Calculated properties

compound	space group	case	method	remark	CBM effective mass [m_0]
cubic LiNbOsSn	F-43m, no. 216	-	vdW-DF3-opt1	-	0.37
rhombohedral LaLuGa$_{2}$O$_{6}$	R32, no. 155	-	DFT-LDA	-	0.43
monoclinic Sb$_{2}$SeTe$_{2}$	C2/m, no. 12	-	r2SCAN+D3(BJ)	doubtful: the gap is so narrow that the bands may be inverted	0.12
monoclinic MgPbBr$_{4}$	P2/m, no. 10	sheet, 1 layer	r2SCAN+rVV10	-	0.39
Hf2SrBaO6	Pm, #6	-	GGA-PBEsol	-	0.54
CdSn2O2Br2	C2/m	-	r2SCAN+rVV10	-	0.44
KNa2YCl6	R3	-	HSE	-	0.45
monoclinic SbAs$_{3}$Se$_{8}$	Cm, no. 8	-	DFT-LDA	-	0.29
orthorhombic Ca$_{2}$PtO$_{4}$	Pbam, no. 55	-	r²SCAN	-	1.05
hexagonal ordered In$_{0.5}$Ga$_{0.5}$S	P6$_{3}$mc, no. 186	-	r2SCAN+D3(BJ)	-	0.20
triclinic AgLiCdSiSe$_{2}$S$_{2}$	P1, no. 1	-	mBJ	-	0.29
orthorhombic Sr$_{3}$AsBi	Pmmn, no. 59	-	GGA-PBEsol	-	0.11